rhombohedral Ti₂Mo₂C₃ in R3̄m, rhombohedral, neutral V_{C} (next to 3 Mo and 3 Ti), 28-atom cell by HSEsol → density of states within about 0.4 eV of the Fermi level 0.299 states/eV per atom